formula & symmetry & theory & result \\
\hline
La$_{2}$MnIr$_{3}$As$_{4}$ & P$\bar{4}$m2, No. 115 & r2SCAN meta-GGA & occupation n_5d per Ir atom 8.0; mean energy of the filled iridium 5d states measured from the Fermi level -3.07 eV; occupation n_4s per As atom 1.5; mean energy of the filled arsenic 4s states measured from the Fermi level -12.04 eV; occupation n_4p per As atom 3.5; mean energy of the filled arsenic 4p states measured from the Fermi level -4.46 eV \\
Nb2InC MAX phase & P63/mmc & r2SCAN meta-GGA & occupation n_2p per C atom 3.1; mean energy of the filled carbon 2p states measured from the Fermi level -4.76 eV \\
Zn$_{2}$As$_{2}$O$_{7}$ & C2/c, No. 15 & r2SCAN meta-GGA & occupation n_2p per O atom 5.1; O 2p-band center vs. VBM (occupied states) -2.91 eV \\
YRuZn$_{2}$ & P2$_{1}$/m, No. 11 & r2SCAN meta-GGA & occupation n_4d per Y atom 2.4; mean energy of the filled yttrium 4d states measured from the Fermi level -2.29 eV; occupation n_4d per Ru atom 7.9; mean energy of the filled ruthenium 4d states measured from the Fermi level -1.78 eV; occupation n_3d per Zn atom 9.9; mean energy of the filled zinc 3d states measured from the Fermi level -7.19 eV \\
La2IrZn & Amm2 & r2SCAN meta-GGA & occupation n_5d per La atom 2.3; mean energy of the filled lanthanum 5d states measured from the Fermi level -1.96 eV; occupation n_4f per La atom 0.2; mean energy of the filled lanthanum 4f states measured from the Fermi level -1.66 eV; occupation n_5d per Ir atom 8.1; mean energy of the filled iridium 5d states measured from the Fermi level -2.32 eV \\
TmCd2SbO6 & R3 & r2SCAN meta-GGA & occupation n_5d per Tm atom 1.3; Tm 5d-band center vs. VBM (occupied states) -2.88 eV; occupation n_4d per Cd atom 9.9; Cd 4d-band center vs. VBM (occupied states) -6.33 eV; occupation n_5s per Sb atom 0.7; Sb 5s-band center vs. VBM (occupied states) -7.56 eV \\
BaCu$_{2}$BiSb & P4/nmm, No. 129 & r2SCAN+rVV10 & occupation n_6p per Bi atom 3.8; mean energy of the filled bismuth 6p states measured from the Fermi level -3.00 eV; occupation n_5s per Sb atom 1.7; mean energy of the filled antimony 5s states measured from the Fermi level -9.52 eV; occupation n_5p per Sb atom 4.4; mean energy of the filled antimony 5p states measured from the Fermi level -2.76 eV \\
Sc$_{3}$Ni$_{4}$Si$_{4}$ & Immm, No. 71 & r2SCAN meta-GGA & occupation n_3d per Sc atom 1.9; mean energy of the filled scandium 3d states measured from the Fermi level -2.31 eV; occupation n_3d per Ni atom 8.9; mean energy of the filled nickel 3d states measured from the Fermi level -2.39 eV; occupation n_3p per Si atom 3.2; mean energy of the filled silicon 3p states measured from the Fermi level -3.53 eV \\
KBaAsS$_{4}$ & P2$_{1}$/m, No. 11 & r2SCAN+rVV10 & occupation n_4p per As atom 2.8; occupation n_3p per S atom 4.8; S 3p-band center vs. VBM (occupied states) -1.68 eV \\
C$_{14}$H$_{16}$N$_{4}$O$_{3}$ & P$\bar{1}$, No. 2 & r2SCAN+rVV10 & occupation n_2p per C atom 2.6; C 2p-band center vs. VBM (occupied states) -5.24 eV; occupation n_1s per H atom 0.7; H 1s-band center vs. VBM (occupied states) -5.33 eV; occupation n_2p per O atom 4.7; O 2p-band center vs. VBM (occupied states) -3.70 eV \\
PdPt$_{9}$In$_{2}$ & P4/mmm, No. 123 & r2SCAN meta-GGA & occupation n_4d per Pd atom 9.2; mean energy of the filled palladium 4d states measured from the Fermi level -2.76 eV; occupation n_5d per Pt atom 9.0; mean energy of the filled platinum 5d states measured from the Fermi level -3.23 eV; occupation n_5s per In atom 1.1; mean energy of the filled indium 5s states measured from the Fermi level -6.93 eV \\
BaAg2ZnIn & Imm2 & r2SCAN meta-GGA & occupation n_5p per Ba atom 6.0; mean energy of the filled barium 5p states measured from the Fermi level -13.82 eV; occupation n_4d per Ag atom 9.9; mean energy of the filled silver 4d states measured from the Fermi level -4.90 eV; occupation n_3d per Zn atom 10; mean energy of the filled zinc 3d states measured from the Fermi level -7.39 eV \\
Sc2IrGa5 & I4/mmm & r2SCAN meta-GGA & occupation n_4p per Ga atom 2.1; mean energy of the filled gallium 4p states measured from the Fermi level -3.84 eV \\
Rh$_{2}$VIn & I4/mmm, No. 139 & r2SCAN meta-GGA & occupation n_4d per Rh atom 8.4; mean energy of the filled rhodium 4d states measured from the Fermi level -2.75 eV; occupation n_3d per V atom 3.7; mean energy of the filled vanadium 3d states measured from the Fermi level -2.03 eV; occupation n_5s per In atom 1.1; mean energy of the filled indium 5s states measured from the Fermi level -6.70 eV \\
MnNbO$_{3}$F & P2$_{1}$/m, No. 11 & r2SCAN+U & occupation n_2p per F atom 5.7; F 2p-band center vs. VBM (occupied states) -4.74 eV \\
C15 LaMg2 & Fd-3m & r2SCAN meta-GGA & occupation n_5d per La atom 2.8; mean energy of the filled lanthanum 5d states measured from the Fermi level -1.13 eV; occupation n_4f per La atom 0.1; mean energy of the filled lanthanum 4f states measured from the Fermi level -0.64 eV \\
BaZn$_{2}$Si$_{2}$ & I4/mmm, No. 139 & r2SCAN meta-GGA & occupation n_5p per Ba atom 6.0; mean energy of the filled barium 5p states measured from the Fermi level -13.60 eV; occupation n_3d per Zn atom 10; mean energy of the filled zinc 3d states measured from the Fermi level -7.68 eV; occupation n_3p per Si atom 3.8; mean energy of the filled silicon 3p states measured from the Fermi level -3.01 eV \\
LaCo$_{4}$Sn$_{6}$ & I$\bar{4}$2m, No. 121 & r2SCAN meta-GGA & occupation n_5s per Sn atom 1.4; mean energy of the filled tin 5s states measured from the Fermi level -7.85 eV; occupation n_5p per Sn atom 2.6; mean energy of the filled tin 5p states measured from the Fermi level -3.56 eV \\
CdTe & Pmmn, No. 59 & r2SCAN+rVV10 & occupation n_4d per Cd atom 10; Cd 4d-band center vs. VBM (occupied states) -8.46 eV; occupation n_5s per Te atom 1.9; Te 5s-band center vs. VBM (occupied states) -10.73 eV; occupation n_5p per Te atom 5.0; Te 5p-band center vs. VBM (occupied states) -1.99 eV \\
Na2CuSi4O10 & P-1 & r2SCAN+U & occupation n_3d per Cu atom 9.2; Cu 3d-band center vs. VBM (occupied states) -2.80 eV; occupation n_3p per Si atom 0.9; Si 3p-band center vs. VBM (occupied states) -5.21 eV; occupation n_2p per O atom 5.2; O 2p-band center vs. VBM (occupied states) -3.30 eV \\
Ag2O(SeO4) & Pnnm & r2SCAN meta-GGA & occupation n_4d per Ag atom 9.4; Ag 4d-band center vs. VBM (occupied states) -3.13 eV; occupation n_4p per Se atom 1.4; Se 4p-band center vs. VBM (occupied states) -6.95 eV; occupation n_2p per O atom 4.9; O 2p-band center vs. VBM (occupied states) -3.90 eV \\
K$_{2}$CeSi$_{3}$O$_{9}$ & P6$_{3}$/m, No. 176 & r2SCAN meta-GGA & occupation n_3p per Si atom 0.9; Si 3p-band center vs. VBM (occupied states) -3.88 eV; occupation n_2p per O atom 5.1; O 2p-band center vs. VBM (occupied states) -2.10 eV \\
RbSb$_{4}$F$_{13}$ & I4/m, No. 87 & r2SCAN+rVV10 & occupation n_2p per F atom 5.6; F 2p-band center vs. VBM (occupied states) -2.75 eV \\
CaIn2Sn6 & C2/m & r2SCAN meta-GGA & occupation n_5p per Sn atom 2.5; mean energy of the filled tin 5p states measured from the Fermi level -3.02 eV \\